DFT results

At the PBE level, cubic VC (-1.6% biaxial strain parallel to (001)) shows a density of states within about 0.2 eV of the Fermi level of 0.553 states/eV per atom, a mean Fermi velocity of 4.723 10⁵ m/s, an energy relative to the unstrained cell of 10.71 meV/atom and a mean in-plane stress, positive in tension of -12.63 GPa.
At the r2SCAN level, Hf₂NbTi₂C₅ (space group R3m, rhombohedral) shows a density of states within about 0.2 eV of the Fermi level of 0.215 states/eV per atom.
At the PBE level, MgCu₃S₄ (space group P4mm, tetragonal) (at 16 GPa) shows a density of states within about 0.2 eV of the Fermi level of 0.311 states/eV per atom.
At the vdW-DF-C09 level, Ti2TaMo3 (space group Cmmm) (+2% biaxial strain in the (001) plane, other dimensions held) shows a density of states within about 0.2 eV of the Fermi level of 1.085 states/eV per atom.